Calculations on the Ta-Nb-W compound TaNbW2 (Pmmm) with r2SCAN yield a density of states within about 0.2 eV of the Fermi level of 0.743 states/eV per atom and a mean Fermi velocity of 6.246 10⁵ m/s.
With PBE, we obtain for HfVO4 (Cmmm) (+1.5% uniaxial strain along [001]) a density of states within about 0.2 eV of the Fermi level of 0.433 states/eV per atom, a spin polarisation near the Fermi level of 100 %, a largest spin moment on one atom of 1.024 μB, an energy relative to the unstrained cell of 2.087 meV/atom and a uniaxial stress, positive in tension of 4.068 GPa.